First-principles data

Compound  Space group  Method  Maximum local moment m_max [μ_B]  Magnetisation μ0M [T]  E(lowest non-FM order) − E(FM) [meV per magnetic atom]
Co3Sr4O9  Cm, monoclinic  r²SCAN+U  2.90  0.00  -19
In2MnCoO6  R3, rhombohedral  r²SCAN+U  2.79  0.63  6